Computed values

| Formula | Symmetry | Case | Method | E_vac − E_CBM [eV] | experimental value |
|---|---|---|---|---|---|
| CsI2Br | Pnma, No. 62 | (001) slab, film thickness 4.8 Å | HSEsol | 3.63 | - |
| TlNa4I5 | Immm, No. 71 | (010) slab, film thickness 13.2 Å | HSE06 | 1.89 | - |
| IrAsTe | P2_13, No. 198 | (001) slab, film thickness 15.4 Å | HISS | 4.36 | - |
| CdF2 | P4_2/mnm, No. 136 | (110) slab, film thickness 14.5 Å | PBEsol | 5.68 | CdF2 (fluorite, Fm-3m): electron affinity 4 eV (single crystal, photoemission yield) |
| Ga3N2P | P3m1, No. 156 | (11-20) slab, film thickness 5.1 Å | LDA | 4.69 | - |
| ordered Sn0.2Ge0.8Te | Cm, No. 8 | (010) slab, film thickness 6.3 Å | rVV10 | 4.39 | - |
| CrCu2Se4 | - | 2D sheet | PBEsol | 4.72 | - |
| Cs2PoI6 | Fm-3m | (111) surface, 20.3 Å film | HSE06 | 3.91 | - |